Q: What does PET-OMat-S (machine-learned potential) give for Ti2RuC [P63/mmc]?
A: The c44 is 31.03 GPa, the Poisson's ratio (Voigt–Reuss–Hill average) is 0.361, the polycrystalline P-wave velocity is 6.401 km/s, the S-wave velocity of the polycrystalline material is 2.984 km/s and the Debye temperature Θ_D from the average sound velocity is 427.7 K.

Task: estimate the DFT (PBEsol) result for TaMoNiAl [F-43m].
Answer: formation energy from the elements -0.14 eV atom⁻¹

Task: estimate the DFT-LDA result for BaFeRhO6 [P312].
Answer: formation energy from the elements -1.81 eV atom⁻¹

Q: What does MACE-MPA-0 (machine-learned potential) give for W2Ta2C3 [C2/m]?
A: The formation energy from the elements is -0.36 eV atom⁻¹.

Q: What does HSE06 hybrid DFT give for Mg2Zn3S5 [Imm2]?
A: The a is 3.894 Å, the b-axis lattice constant is 19.55 Å, the c-axis length is 5.511 Å, the crystal density is 3.206 g/cm³, the average distance from each atom to its closest neighbor is 2.367 Å and the shortest S–X distance (X in the first shell) is 2.353 Å.

Q: What does DFT-LDA give for SiGeS4 [C2] (remark: doubtful: it includes the strain energy of another functional's geometry)?
A: The formation energy from the elements is -0.56 eV atom⁻¹.

Task: estimate the GFN1-xTB (tight binding) result for In3Al2P5 [P4/mmm].
Answer: lowest optical-branch frequency at the BZ center (negative for an imaginary mode) 18.31 1/cm

Task: estimate the r²SCAN+D3(BJ) result for TiPtTe4 [P-3m1].
Answer: formation energy from the elements -0.62 eV atom⁻¹

Q: What does DFT (PBEsol) give for MgAgZn2Se4 [C2]?
A: The cell volume per atom is 24.0 Å³ per atom.

Task: estimate the r2SCAN meta-GGA result for Cs2Rb2Cu2PAs [Pm].
Answer: effective mass of electrons 0.40 mₑ

Task: estimate the HSE06 hybrid DFT result for Cd3SnS3Se [P4/mmm].
Answer: calculated energy band gap 0.00 eV

Task: estimate the N12 result for Hf4TiV [Amm2].
Answer: net spin moment 0.25 Bohr magnetons per atom

Q: What does DFT (PBEsol) give for AgPb2GaS4 [Pmn21]?
A: The effective mass of electrons is 0.50 mₑ.

Task: estimate the DD-r²SCANH result for C6H14P4O4Te2 [P-1] (+1.2% (001) biaxial strain).
Answer: calculated minimum direct band gap 1.820 eV

Task: estimate the vdW-DF2 result for IrSn8 [P-62m].
Answer: cell volume per atom 31.4 Å³ per atom

Task: estimate the SOGGA result for C6H8I2N2Ni [P2/c].
Answer: calculated energy band gap 0.74 eV

Q: What does DFT (PBEsol) give for In4P3Bi [I-42m]?
A: The bulk elastic modulus is 56 GPa.

Task: estimate the PET-OMat-S (machine-learned potential) result for CuNiSn8 [C222].
Answer: bulk elastic modulus 43 GPa

Task: estimate the DFT (PBEsol) result for Ti3GaN2 [P63/mmc] (remark: without LO-TO splitting).
Answer: highest optical phonon frequency at Γ 589 1/cm

Task: estimate the r2SCAN meta-GGA result for MnNbZn6 [P4/mmm].
Answer: crystal density 7.819 g/cm³, average distance from each atom to its closest neighbor 2.684 Å, a 3.929 Å, c-axis length 7.429 Å and mean distance d_avg of the 12 nearest atoms from the Mn site 2.702 Å

Q: What does HSE06 hybrid DFT give for InGe2Te3 [Immm] (-1.5% (001) biaxial strain)?
A: The calculated energy band gap is 0.00 eV.

Task: estimate the GFN1-xTB (tight binding) result for Nb4TeS7 [P3m1] (remark: doubtful: it relaxed to a cell whose proportions differ from the given one's by over 8%).
Answer: cell volume per atom 16.3 Å³ per atom

Q: What does vdW-DF-cx give for Ca3ScAu4 [P4/mmm] ((001)-plane biaxial strain: -4.5%, cell clamped out of plane)?
A: The density of states N(E) averaged over approximately E_F ± 0.2 eV is 0.650 states/eV per atom.

Q: What does DFT (PBEsol) give for CrNi3 [Pmmm] ((001)-plane biaxial strain: +1.5%, cell clamped out of plane) (remark: doubtful: the cells may be in different spin or electronic states, so their differences needn't come from the stated change)?
A: The density of states N(E) averaged over approximately E_F ± 0.2 eV is 1.348 states/eV per atom.